First-principles data

formula	case	theory	remark	valence band maximum below the vacuum level [eV]
WSSe	free-standing 2D crystal, bilayer, one layer rotated by 180°, S at the hollow site	HSE06@PBE	doubtful	4.53